InAu3O2 (R-3m), (0001) surface, 10.1 Å film; DFT-PBEsol; mean nearest-neighbour distance: 2.079 Å; separation of the film's two opposite outermost atomic planes: 8.369 Å; shortest nearest-neighbor distance: 2.011 Å
ordered In0.75Ga0.25Sb(0 1 0) surface (Cm), 4.6 Å thick film; DFT-PBE; mean nearest-neighbour distance: 2.748 Å; separation of the film's two opposite outermost atomic planes: 3.245 Å; shortest nearest-neighbor distance: 2.645 Å
WAl5(10-10) surface (P6_322), 4.2 Å thick film; DFT (LDA); mean nearest-neighbour distance: 2.605 Å; separation of the film's two opposite outermost atomic planes: 3.051 Å; shortest nearest-neighbor distance: 2.569 Å
hexagonal cadmium monosulfide(10-10) surface, 10.7 Å thick film; DFT-PBEsol; mean nearest-neighbour distance: 2.467 Å; separation of the film's two opposite outermost atomic planes: 8.761 Å; shortest nearest-neighbor distance: 2.401 Å
Li2HfF6 (P-31m), (11-20) surface, 10.1 Å film; DFT-PBE; mean nearest-neighbour distance: 1.930 Å; separation of the film's two opposite outermost atomic planes: 9.373 Å; shortest nearest-neighbor distance: 1.709 Å
ordered W0.5Mo0.5S2 (Cm), nanosheet, 1-layer; r2SCAN+D3(BJ); mean nearest-neighbour distance: 2.402 Å; z_max − z_min of the atomic positions: 3.121 Å; cell parameter a: 3.172 Å; lattice parameter b: 10.99 Å
ordered Ta0.5Nb0.5N(11-20) surface (P-6m2), 8.8 Å thick film; DFT-PBEsol; mean nearest-neighbour distance: 2.140 Å; separation of the film's two opposite outermost atomic planes: 7.159 Å; shortest nearest-neighbor distance: 2.035 Å
AgCuSnSe3(0 1 0) surface (Cm), 8.3 Å thick film; DFT-PBEsol; mean nearest-neighbour distance: 2.447 Å; separation of the film's two opposite outermost atomic planes: 6.807 Å; shortest nearest-neighbor distance: 2.308 Å
RbO3Br (R3m), (11-20) surface, 9.2 Å film; DFT-r2SCAN; mean nearest-neighbour distance: 1.923 Å; separation of the film's two opposite outermost atomic planes: 8.377 Å; shortest nearest-neighbor distance: 1.653 Å
ordered In0.4Ga0.2Al0.4As(11-20) surface (R3m), 4.1 Å thick film; DFT-r2SCAN; mean nearest-neighbour distance: 2.452 Å; separation of the film's two opposite outermost atomic planes: 2.897 Å; shortest nearest-neighbor distance: 2.382 Å
Zr2N(1 0 0) surface (P4_2/mnm), 10.7 Å thick film; DFT-PBEsol; mean nearest-neighbour distance: 2.223 Å; separation of the film's two opposite outermost atomic planes: 9.672 Å; shortest nearest-neighbor distance: 2.126 Å
ZrNiGe2(1 0 0) surface (Pmn2_1), 7.8 Å thick film; DFT-PBEsol; mean nearest-neighbour distance: 2.474 Å; separation of the film's two opposite outermost atomic planes: 6.148 Å; shortest nearest-neighbor distance: 2.323 Å